Computed values

We ran rev-vdW-DF2 on Co(CH2CHCH2)(CO)3 adsorbed on Co/Si-terminated CoSi(100) (remark: some starts fell apart, so it may be short-lived) and found that its smallest bond length between Co of the adsorbate and Si of the surface is 2.16 angstrom, its nearest-neighbour distance from adsorbate Co to surface Co is 2.65 angstrom, its smallest bond length between C of the adsorbate and Co of the surface is 1.80 angstrom, its smallest bond length between C of the adsorbate and Si of the surface is 2.31 angstrom, its smallest bond length between O of the adsorbate and Si of the surface is 1.84 angstrom and its d_max(Co-C) within the adsorbate is 2.27 angstrom.
We ran rev-vdW-DF2 on CoCp(CO) adsorbed on Si-terminated CoSi2(111) and found that its smallest bond length between Co of the adsorbate and Si of the surface is 2.30 angstrom, its nearest-neighbour distance from adsorbate Co to surface Co is 2.44 angstrom, its smallest bond length between C of the adsorbate and Si of the surface is 2.02 angstrom, its smallest bond length between C of the adsorbate and Co of the surface is 1.94 angstrom, its d_max(Co-C) within the adsorbate is 2.36 angstrom and its d_max(C-C) within the adsorbate is 1.50 angstrom.